Computed values

- Σ7(123) grain boundary in W with C at interstitial site 1: DFT-r2SCAN grain boundary excess volume 0.432 Å, RA 1.700 fΩ m²